DFT results

r2SCAN shifted to the HSE06 gap predicts that SrIrF6·2H2O (P21/c, no. 14) has a theoretical onset above band gap of 0.08 eV, an onset of direct absorption at 10 per μm of 5.91 eV, a direct absorption at 589 nm of 0.00 per μm and an efficiency of an ideal solar cell 0.5 μm thick by direct absorption of 4.9 %. r2SCAN gives Cs2HAsO4·2H2O (P21/c, no. 14) an elastic constant (C11) of 34.4 GPa, an elastic constant (C12) of 18.3 GPa, an elastic constant (C13) of 22.9 GPa, an elastic constant (C22) of 46.5 GPa, an elastic constant (C23) of 25.0 GPa and an elastic constant (C33) of 36.2 GPa. r2SCAN predicts that Pd8SnAs2 (C2/m, no. 12) has a unscreened plasma energy of free electrons of 4.41 eV, a least unscreened plasma energy over polarisations of 3.89 eV, a lowest plasmon of 14.42 eV, a plasmonic quality −ε1/ε2 at 633 nm of 0.31, a sunlight absorbed by an opaque piece of 40 % and a daylight through a 10 nm film of 28 %. r2SCAN predicts that Sc3Ni4Zn4 (Immm, no. 71) has an electrons per atom (filled shells, Sc 3d) of 2.0, a band centre from the Fermi level (filled shells, Sc 3d) of -2.13 eV, an electrons per atom (filled shells, Ni 3d) of 9.0, a band centre from the Fermi level (filled shells, Ni 3d) of -1.91 eV, an electrons per atom (filled shells, Zn 3d) of 9.9 and a band centre from the Fermi level (filled shells, Zn 3d) of -7.39 eV. r2SCAN predicts that K2Ca2(CO3)3 (R3, no. 146) has an electron mass (in the ab plane) of 0.71 m_e and an electron mass (along c) of 0.78 m_e. r2SCAN predicts that CaPd4In3 (P4/mmm, no. 123) has a width of hyperbolic range of 0.00 eV and a mean interband ε2 from 800 to 2500 nm of 13. r2SCAN+U predicts that LiCrMo2O8 (P-1, no. 2) has an electron density of states mass of 6.4 m_e, an effective density of conduction states at 300 K of 4e+20 per cm³, a distance to the next conduction band of its spin of 0.07 eV, a hole density of states mass of 15 m_e, an effective density of valence states at 300 K of 1.5e+21 per cm³ and a distance to the next valence band of its spin of 0.06 eV. r2SCAN predicts that CaCo3Ga2 (P6/mmm, no. 191) has a field gradient Vzz (Co) of -2.68 ×10²¹ V/m², a field gradient's asymmetry (Co) of 0.92, a quadrupole coupling size (Co) of 27.2 MHz, a highest NQR line (Co) of 5.29 MHz, a field gradient Vzz (Ga) of -11.6 ×10²¹ V/m² and a field gradient's asymmetry (Ga) of 0.00. r2SCAN gives Na3CoCr3S8 (R-3m, no. 166) a magnetisation of 0.34 T and a spin polarisation at Fermi level of 96 %. r2SCAN predicts that MgPd2Ga8 (C2/m, no. 12) has a mean Bader charge (Mg) of 1.56 e, a mean Bader charge (Pd) of -0.95 e and a mean Bader charge (Ga) of 0.04 e. r2SCAN predicts that Ni2BiTe (Pbcm, no. 57) has a states at the Fermi level per eV per atom of its element (Ni 3d) of 0.63, a states at the Fermi level per eV per atom of its element (Bi 6s) of 0.063, a states at the Fermi level per eV per atom of its element (Bi 6p) of 0.37, a states at the Fermi level per eV per atom of its element (Te 5s) of 0.051 and a states at the Fermi level per eV per atom of its element (Te 5p) of 0.41. r2SCAN gives Mg2ZrTi (P4mm) a net moment of 0.03 μB/atom.